| compound | functional | remark | thermochemical onset at 0 K [eV] |
|---|---|---|---|
| the gas-phase dissociative electron attachment e⁻ + SnCl2(NEt2) → SnCl(NEt2)⁻ + Cl | B2GP-PLYP-D3(BJ)//ωB97X-D3(BJ) | not checked against measurements | 1.33 |
| gas-phase DI channel e⁻ + IrH(PF3)4 → 2e⁻ + Ir(PF3)4⁺ + H | ωB97M-V//ωB97X-D3(BJ) | not checked against measurements | 10.61 |